clean GaAs(110), neutral Cd atom on Ga's site, 1.35 nm² cell / r²SCAN+rVV10 / mean Cd–host bond length ⟨d⟩ at a site in the outermost atomic layer 2.58 angstrom / mean Cd–host bond length with Cd one atomic layer below the topmost layer 2.64 angstrom / mean Cd–host bond length with Cd two atomic layers below the topmost layer 2.58 angstrom / mean length of the Cd atom's bonds to the host in the fourth atomic layer 2.57 angstrom / mean distance from cadmium in the sixth atomic layer to its bonded host neighbours 2.57 angstrom
noncrystalline SiO2 surface with 4.1 OH per 100 Å², etch step (*O)SiF3 + HCl(g) + NH3(g) → *OH + NH3(g) + SiClF3(g) (HCl breaking the last Si-O back bond, with NH3 as the proton's relay; once the site has reacted with 2 HF), at the Si that starts bonded to F at 1.56, F at 1.57, F at 1.57 and O at 1.60 Å, whose 1.60 Å bond breaks, 1.45 nm² cell / HSE06-D3(BJ)//r²SCAN+rVV10 with a CCSD(T) cluster correction (remark: r2SCAN+rVV10 missed its lab check on barriers; a barrierless path may exist; a higher saddle may lie on the way; a proton is already shared or passed in the adsorbed state; one patch of a glass that a learned potential made; one site of one small amorphous model; the saddle covers only a later part of the step; the surface is metastable, as it has a lower form) / intrinsic activation barrier (referenced to the adsorbed reactants) 1.33 eV / overall E_a (max. rise from any state to a later one, incl. desorption) 1.97 eV
MgZnO2 (Pmc21, orthorhombic), P_O, an ordered alloy, on the 2a site with 2 Mg + 2 Zn neighbours at a mean 1.98 Å / r²SCAN with HSE06 band edges (remark: an unsure finite-size correction; the host's gap may be too narrow; this method missed its lab check) / (3+/5+) CTL above the VBM 1.76 eV / (3+/5+) CTL below the CBM 2.11 eV / (+/3+) CTL above the VBM 1.77 eV / (+/3+) CTL below the CBM 2.09 eV
a-InGaZnO4 model prepared by cooling at 3 K/ps, O atom (bonded to 1 Ga and 3 Zn; 2.79 Å from the defect) at an O vacancy with one H 4.4 Å away (charge +1; as H on metal; the missing O was bonded to 2 Ga and 1 Zn; the metals nearest to the vacant site are Ga at 1.8 Å, Ga at 2.0 Å, Zn at 2.7 Å, Zn at 2.9 Å and Zn at 3.2 Å) / r²SCAN (remark: not checked against measurements; a learned potential made the glass; without the cell's charged background, about 0.2 eV higher per unit of positive charge; with the core hole its sign may differ) / O 1s binding energy shift in the initial-state approximation, relative to the O mean in the pristine film -0.02 eV / O 1s binding energy shift without final-state effects, relative to the same atom in the absence of the defect -0.33 eV
amorphous Ga-Zn oxide (Ga:Zn = 1:1), O atom (neighbours Ga at 1.82 Å (which has 3 O), Zn at 1.90 Å (4 O), Ga at 1.96 Å (5 O); 3.02 Å from the defect) at an O vacancy holding one H (charge 0; as H on metal; the missing O was bonded to 1 Ga and 3 Zn; nearest metals Zn at 1.8 Å, Zn at 1.9 Å, Ga at 1.9 Å, Ga at 2.9 Å and Zn at 3.0 Å) / r²SCAN (remark: not checked against measurements; a learned potential made the glass; it may ionize in a larger cell; this form is never the stable one in HSE06) / Fermi contact coupling A_iso of ¹⁷O -67.4 MHz / principal value of A(¹⁷O) with the smallest magnitude -58.2 MHz / intermediate-magnitude principal value of the ¹⁷O hyperfine tensor -58.5 MHz / largest-magnitude principal value of the ¹⁷O hyperfine tensor -85.5 MHz
HfHCp adsorbed on Hf/N-terminated HfN(100) / optB88-vdW//rev-vdW-DF2 (remark: the same calculation in rev-vdW-DF2 missed its lab check) / ΔE_f (vs. Hf(s), CH4(g), H2(g)) 3.81 eV
Si-rich hydrogenated amorphous silicon nitride (a-SiN:H, 13 at.% H, Si52N56H16 supercell), one Ar atom, at one cell's bottleneck, in a ring of 6 Si and 4 N atoms, centred 1.06 Å from the nearest atom of the undisturbed glass, closest contact Ar to H 2.13 Å / r²SCAN on r²SCAN+rVV10 geometries (remark: not checked against measurements; the glass is a bond-switching model) / gas permeation barrier, taken as the maximum insertion energy along the easiest path through the glass with respect to the free gas 5.67 eV / diffusion activation energy E_D (maximum along the most favourable pathway through the glass, measured from the most stable site) 5.09 eV
bare m-ZrO2(001) with adsorbed BCl3, coverage 0.93 per nm², intact / r²SCAN+rVV10 (remark: not checked against measurements; the surface is metastable, as it has a lower form; at best metastable, as a reacted form is lower in r2SCAN+rVV10; a bond of the surface opens) / energy of adsorption, negative when adsorption is favorable -3.07 eV
Ge(111) with a monolayer of H (one on each outermost Ge atom), etch step (*Ge)GeH2(OH) + HCl(g) → *GeH + GeH2Cl(OH)(g) (HCl breaking the last Ge-Ge back bond), 1.25 nm² cell / HSE06-D3(BJ)//r²SCAN+rVV10 with a CCSD(T) cluster correction (remark: not checked against measurements) / energy change on adsorption of the intact reactant (negative if bound) -0.35 eV / ΔE (separated reactants → separated products) -0.08 eV / reaction energy ΔE_r (free reactants to adsorbed products, desorption excluded) -0.37 eV / desorption energy E_des of the volatile product 0.29 eV
HfO2 in the tetragonal P42/nmc structure with Y replacing 12.5% of the cations, charge-balanced by vacancies on 3.12% of the O sites, clamped to the polar phase's (001) plane at -2% biaxial strain, in its own lowest orientation, one quasi-random Hf28Y4O62 cell / r²SCAN+rVV10 (remark: the tetragonal cell is distorted, and is tetragonal only on average) / unit-cell volume per cation site 32.91 Å³ / σ_in-plane, mean (+ tensile, − compressive) -5.7 GPa
SiH3CH3* splitting into CH3* and SiH3* on the (112) facet of tetragonal MoSi2, Si-terminated, with 4.0 N(CH3)2 per nm² preadsorbed, 1.24 nm² cell / harmonic transition-state theory on r²SCAN+rVV10//rev-vdW-DF2 (remark: the same calculation in rev-vdW-DF2 missed its lab check on clean surfaces' barriers; an adsorbed state may be short-lived; the barrier may be too low, as DFT didn't follow the whole path) / log10 of the site-normalized backward rate constant in s⁻¹ at unit coverages, 300 °C -4.5
SiC (F-43m), in compression along [100], other stresses relaxed / r²SCAN / shortest Si–C bond length at peak stress among bonds present in the unstrained crystal 1.87 angstrom / maximum Si–C bond length at peak stress (bonds as defined in the unstrained crystal) 1.87 angstrom
amorphous HfO2 with 6.7 F atoms/nm², F atom (bonded to Cl; F-Cl 1.65 Å) of intact adsorbed ClF3, coverage 0.84 per nm² / r²SCAN on r²SCAN+rVV10 geometries (remark: one small patch, and a learned potential made the glass; the surface is metastable, as it has a lower form; partly dissociated, with a bond stretched by over 18%; at best metastable, as a reacted form is lower) / atoms-in-molecules (AIM) charge on F in the ground state -0.41 e
SiHMe3 adsorbed on bare hexagonal La2O3(0001), coverage 0.83 per nm², intact / rev-vdW-DF2//r²SCAN+rVV10 (remark: not checked against measurements; at best metastable, as a reacted form is lower in r2SCAN+rVV10) / energy of adsorption, negative when adsorption is favorable -0.39 eV
Si impurity at the bcc W Σ7 (321)[-111] symmetric tilt GB, substituting on the most open W site, one solute atom per 0.94 nm² / r²SCAN (remark: this method missed its lab check) / E_seg relative to a substitutional site in bulk W (negative if bound) -0.22 eV
oxygen vacancy near the a-La2O3/a-HfO2 interface, 3.2 Å into the amorphous HfO2 from interface 1, at a site bonded to 4 Hf / HSE06 (remark: one site in one model; the glass itself may hold the carrier; the defect moves or rebonds away from this site; not converged with the cell's size; a lower structure may be missing; this method missed its lab check; includes rebonding) / mass-weighted atomic displacement on charge capture or emission, ΔQ (+2/0) 15.7 amu^½ Å
Si(110) covered by 1 ML F (one per top Si atom), etch step (*Si)SiF3 + Cl(g) → *Si• + SiClF3(g) (Cl• breaking the last Si-Si back bond; once the site has reacted with 2 F2), 1.25 nm² cell / r²SCAN+rVV10 (remark: this method missed its lab check on barriers; a barrierless path may exist; semilocal DFT tends to lower or remove radicals' barriers) / ΔE‡ relative to the adsorbed state 0.21 eV / reverse barrier height referenced to the adsorbed products 3.72 eV / overall activation barrier including product desorption (maximum energy increase from any state to a subsequent one) 0.38 eV
the aqueous cleavage of the In-N bond of InCl2(H2O)-NHIn(OH)2(H2O) (a cluster model of InN) by H2O2 (keeping its O-O bond), 3 further explicit waters, etchant at 1 mol/L, a path on which the metal first binds the new group / ωB97M-V/C-PCM//B3LYP-D4 (remark: this method missed its lab check; includes the metal's uptake of water; the metal may hold too few waters; forms with a further bridge, which can be much lower, were left out) / G(reactant complex) − G(separated reactants) at 25 °C -47.0 kJ/mol / ΔG_TS1 referenced to the separate reactants (In–O bond making and H transfer, T = 25 °C) -40.5 kJ/mol / ΔG of the intermediate vs. separated reactants (bond intact, new ligand other than H2O on the metal, 25 °C) -55.7 kJ/mol / ΔG(separated reactants → TS2) for In–N bond cleavage with 2 transfers of H at 25 °C 4.8 kJ/mol / relative free energy of the product complex (PC) at 25 °C, with the sum of the isolated reactants set to zero -73.2 kJ/mol
shorted capacitor with a tetragonal BaTiO3 (001) ferroelectric layer (P4mm) on SrRuO3(001) with SrO termination and under Au(001), 17 cation planes thick, ending in TiO2, cubic perovskite SrRuO3 and fcc Au strained to fit the film, abrupt single-domain model, polarized away from the top interface / r²SCAN+rVV10 (remark: the same calculation in HSE06 missed its lab check; sensitive to the k-mesh; a band edge is near the Fermi level in r2SCAN+rVV10, so carriers may spill into the film) / electron barrier height for polarization directed away from the interface 0.17 eV / n-type Schottky barrier with polarisation pointing towards the interface 0.16 eV / hole SBH at the interface on the tail side of the polarization vector 2.06 eV / p-type Schottky barrier with polarisation pointing towards the interface 2.07 eV
2H-MoSe2, Li_Mo / DD-RSH-CAM / upper limit of the stable charge-state range 0.00 e / lowest stable charge state -2 e
gaseous RhOBr2, name: dibromooxorhodium / G0W0@ωB97X-D3(BJ)//ωB97X-D3(BJ) (remark: not checked against measurements) / electron binding energy of occupied level 7, numbered downward from the highest with degenerate levels taken together 11.5 eV / electron binding energy of occupied level 8, numbered downward from the highest with degenerate levels taken together 11.8 eV / electron binding energy of occupied level 9, numbered downward from the highest with degenerate levels taken together 12.0 eV / electron binding energy of occupied level 10, numbered downward from the highest with degenerate levels taken together 12.4 eV / electron binding energy of occupied level 11, numbered downward from the highest with degenerate levels taken together 12.7 eV / electron binding energy of occupied level 12, numbered downward from the highest with degenerate levels taken together 12.9 eV
Ta2N (P-31m, trigonal), bound He–vacancy pair, with the vacancy on the N site,, the lowest of the inequivalent N sites / PBEsol on rescaled r²SCAN geometries (remark: not checked against measurements) / log10 of the vacancy concentration per host atom required to trap 50% of the He at 100 °C -16.1 / log10 of the vacancy concentration per host atom required to trap 50% of the He at 400 °C -9.0 / log10 of the vacancy concentration per host atom required to trap 50% of the He at 800 °C -5.7
conversion of adsorbed HCHO to adsorbed HCO plus adsorbed hydrogen on Ru(0001) covered beforehand by 1.3 DMPD per nm², 1.59 nm² cell, dmpd: 2,4-dimethylpentadienyl / rev-vdW-DF2 (remark: this method missed its lab check on clean surfaces' barriers; the clean surface's cell may differ in width) / ΔE_TS relative to the clean surface (gas-phase reference for both) 0.09 eV
GaF3(01-12) (5-fold-coordinated site), reaction Ga* + 3 F* + NH3(g) → Ga vacancy + GaF2(NH2)(g) + HF(g) at a top Ga atom (originally bonded to 5 F), 2.01 nm² cell / r²SCAN+rVV10 (remark: this method missed its lab check on which materials etch) / energy of the overall reaction per atom removed 5.02 eV